Task: estimate the r²SCAN+rVV10 result for the reaction H* + H* → H2(g) (recombinative desorption) at facing atoms of two dimer rows (Ge-H and Ge-H) on hydrogen-passivated silicon (001) surface with 2×1 periodicity (lateral cell area of 2.36 nm²).
Answer: H-H distance at the transition state (a bond that the reaction forms) 1.03 Å, Ge-H distance at the transition state (a bond that the reaction breaks, shorter of two) 1.95 Å, Ge-H distance at the transition state (a bond that the reaction breaks, longer of two) 1.95 Å and lower bound on the transition state's imaginary frequency 866 cm-1

Q: What does r²SCAN+rVV10 give for the reaction H* + H* → H2(g) (recombinative desorption) at the two atoms of one dimer (Si-H and Si-H) on otherwise clean Si(001)-2×1, with one As atom just under the site (2.36 nm² cell)?
A: The H-H distance at the transition state (a bond that the reaction forms) is 0.97 Å, the Si-H distance at the transition state (a bond that the reaction breaks, shorter of two) is 1.68 Å, the Si-H distance at the transition state (a bond that the reaction breaks, longer of two) is 2.09 Å and the lower bound on the transition state's imaginary frequency is 889 cm-1.

Q: What does r²SCAN+rVV10 give for the reaction H2 → H* + H* (on the surface's metal atoms) on bare tetragonal W2N(001), of the β-Mo2N type (slab cell with a surface area of 1.46 nm²) (remark: the slab has a lower form)?
A: The H-H distance at the transition state (a bond that the reaction breaks) is 1.19 Å, the lower bound on the transition state's imaginary frequency is 729 cm-1 and the zero-point correction to the transition-state energy (relative to the separated reactants) is 0.05 eV.

Task: estimate the r²SCAN+rVV10 result for the reaction H* + H* → H2(g) (recombinative desorption) at an atom of a step's edge and the lower terrace's nearest (C-H and Si-H) on H-terminated 4H-SiC(0001) with bilayer steps (lateral cell area of 2.62 nm²).
Answer: H-H distance at the transition state (a bond that the reaction forms) 0.77 Å, C-H distance at the transition state (a bond that the reaction breaks) 2.28 Å, Si-H distance at the transition state (a bond that the reaction breaks) 2.50 Å and lower bound on the transition state's imaginary frequency 450 cm-1